Simulation summary

HISS run on near-interfacial As DB site (backed by one In and two Ga) with fluorine added to it in the Al₂O₃/In₀.₅Ga₀.₅As(110) heterostructure, 1.0 Å into the In₀.₅Ga₀.₅As from interface 2, lower (110) face of In₀.₅Ga₀.₅As against Al₂O₃ (remark: one site in one model; a metastable level in HSE06; a lower structure may be missing; the passivant doesn't stay bonded at the defect; the defect moves or rebonds away from this site; its depth differs with its charge; the same calculation in HSE06 missed its lab check) finished: transition level above valence band of In0.5Ga0.5As (-1/-2) = 0.36 eV